DFT results

* Ti4Fe (space group I4/m), (100) surface, 14.1 Å film: EAM (force field) surface energy σ 1.77 J/m^2
* Al5AsSb4(100) surface (space group Imm2, no. 44), film 6.4 angstroms in thickness: MS-PBEl (remark: doubtful: it includes the strain energy of another functional's geometry) surface energy σ 0.64 J/m^2
* AlCu(010) surface (space group P2_1/m, no. 11), film 8.0 angstroms in thickness: EAM (force field) surface energy σ 1.26 J/m^2
* vanadium tetraphosphide (VP4) (space group C2/c, no. 15), (001) slab, film 10.8 angstroms in thickness: DFT (PBEsol) surface energy σ 1.12 J/m^2
* Rh4Co(110) surface (space group I4/m, no. 87), film 8.3 angstroms in thickness: r2SCAN+rVV10 (remark: doubtful: it includes the strain energy of another functional's geometry) surface energy σ 3.07 J/m^2
* Ag4Al3(010) surface (space group Cm, no. 8), film 4.4 angstroms in thickness: MACE-MPA-0 (machine-learned potential) surface energy σ 0.87 J/m^2
* CuAl2Se4(101) surface (space group I-42m, no. 121), film 14.3 angstroms in thickness: SOGGA surface energy σ 0.64 J/m^2
* Mg2YPd4Al(11-20) surface (space group R-3m, no. 166), film 11.3 angstroms in thickness: r2SCAN meta-GGA surface energy σ 1.17 J/m^2
* FeSb2O6(100) surface (space group P4_2/mnm, no. 136), film 4.7 angstroms in thickness: HSE06 hybrid DFT (remark: doubtful: it includes the strain energy of another functional's geometry) surface energy σ 1.29 J/m^2
* zirconium monosulfide (ZrS) (space group P4/nmm, no. 129), (100) slab, film 12.5 angstroms in thickness: r2SCAN+SOC surface energy σ 1.26 J/m^2
* Fe3Ir(100) surface (space group Pmmn, no. 59), film 6.0 angstroms in thickness: MS-PBEl (remark: doubtful: it includes the strain energy of another functional's geometry) surface energy σ 2.67 J/m^2
* Hf5N4 (space group I4/m), (001) surface, 9.1 Å film: DFT (PBEsol) surface energy σ 1.74 J/m^2